Calculated properties

crystal & space group & system & method & d(Ga–N) of the most stretched bond at tensile strain ε = 9.6% [Å] & d(Ga–N) of the most stretched bond at tensile strain ε = 10% [Å] & d(Ga–N) of the most stretched bond at tensile strain ε = 10.3% [Å] & d(Ga–N) of the most stretched bond at tensile strain ε = 12.5% [Å] \\
\hline
GaN & P63mc & ordered alloy with Si on 1 of 8 N sites, wurtzite structure, neutral Ga8N7Si cell of symmetry P3m1, in tension along [0001], other stresses relaxed & DFT (r2SCAN) & 2.393 & 2.479 & 2.561 & 4.018 \\